Computed values

HfO₄Si (space group No. 141), Zr on the Si site by HSE06 hybrid DFT (remark: this charge state isn't settled) -> nearest-neighbour Zr–O distance, charge state +4 1.89 Å, zirconium displacement from the lattice site in the +4 charge state 1.75 Å, nearest-neighbour Zr–O distance, charge state +3 1.90 Å, zirconium displacement from the lattice site in the +3 charge state 1.37 Å, nearest-neighbour Zr–O distance, charge state 0 1.88 Å, zirconium displacement from the lattice site in the 0 charge state 0.00 Å